First-principles data

copper mercury aluminum telluride (CuHg₂AlTe₄) [I4̄, no. 82] / r²SCAN / elastic shear modulus: 19 GPa / E: 51 GPa
Ti2GaO [P63/mmc] / GGA-PBEsol / E_f: -1.57 eV/atom
monoclinic Cu₂SiS₃, Co replacing Si / the study of a defect in HSE06 (with r2SCAN's lattice and size correction) / HSE06 defect acceptor level above the VBM: 0.52 eV / ionisation energy of the defect's deepest level with respect to the nearer band edge (HSE06): 1.00 eV
magnesium nickel oxide (Mg₂NiO₃) [C2/m, no. 12] / r2SCAN+U / net spin moment: 0.00 μB/atom
ZrSeS [P3m1, no. 156] / r2SCAN+D4 / bulk modulus K: 32 GPa
barium tantalum oxide (Ba₄Ta₂O₉) [P321, no. 150] / HSE / calculated direct band gap: 5.72 eV / volumetric mass density: 6.75 g/cm³ / energy above the convex hull of competing phases: -50 meV atom⁻¹
iron cobalt gallium silicide (Fe₂Co₄GaSi) [R3̄m, no. 166], (0001)-oriented surface / r²SCAN / work function φ: 4.59 eV
Ag₁₆MgZn₇Si₈Se₃₂ [I4̄, no. 82], (211)-oriented surface / r²SCAN / E_surf: 0.41 J/m^2
TlScO2 [Pmmn] / DD-r2SCANH with spin-orbit coupling / calculated band gap E_g: 1.14 eV
AsSe2 [C2/m] / rev-vdW-DF2 / E_f: -0.07 eV/atom
B2 IrAl [Pm-3m], (221) surface / GGA-PBEsol / work function φ: 4.85 eV
intermetallic RbCuIn₆ [P4/mmm, no. 123] / r²SCAN / volumetric mass density: 6.44 g/cm³ / energy above the convex hull of competing phases: 31 meV atom⁻¹ / crystal binding energy relative to isolated atoms: 2.53 eV/atom / Fermi-level density of states: 0.31 per eV per atom
CsNiAsO₄ [R3̄, no. 148], u: Ni 0.4 / r2SCAN+U with 0.4 eV on Ni / overpotential for water oxidation to O₂: 1.10 V / ΔG(OH* → O*): 2.33 eV / ΔG_OH*: 0.82 eV
3R-zirconium(II) chloride / HSE / calculated direct band gap: 2.04 eV / calculated band gap with SOC: 1.35 eV
barium magnesium vanadium oxide (BaMg₂V₂O₈) [P3̄, no. 147] / r2SCAN+U / E_f: -2.83 eV/atom
hafnium zirconium nitride (Hf₂ZrN₄) [Cmcm, no. 63] / r2SCANh / calculated band gap E_g: 0.78 eV
BiSc3Te2 [Cmcm], (310) surface / GGA-PBEsol / E_surf: 0.77 J/m^2
intermetallic SmZrPt₆ [P4/mmm, no. 123] / r²SCAN / elastic shear modulus: 84 GPa / E: 222 GPa
zirconium tin oxide (Zr₅Sn₃O) [P6₃/mcm, no. 193], (0001)-oriented surface / the study of adsorption in BEEF-vdW (on RPBE's structures) / standard deviation of the hydrogen adsorption energy over the BEEF-vdW ensemble: 0.07 eV
beta-TiIr [Pm3̄m, no. 221], (111)-oriented surface / r2SCAN+rVV10 / work function φ: 3.77 eV
hafnium cadmium nitride (Hf₂CdN) [P6₃/mmc, no. 194] / r²SCAN / elastic shear modulus: 86 GPa / E: 215 GPa
intermetallic BaZnIn [C2/m, no. 12] / r2SCAN+rVV10 / elastic shear modulus: 16 GPa / E: 41 GPa
Sr3AlSb3 [Cmce] / r2SCAN+rVV10 / bulk modulus K: 39 GPa; vs expt.: bulk modulus 34.2 GPa (speed of sound)
Li6TeO6 [R-3] / HSE / calculated direct band gap: 5.78 eV / calculated band gap with SOC: 5.51 eV / volumetric mass density: 3.46 g/cm³ / energy above the convex hull of competing phases: 62 meV atom⁻¹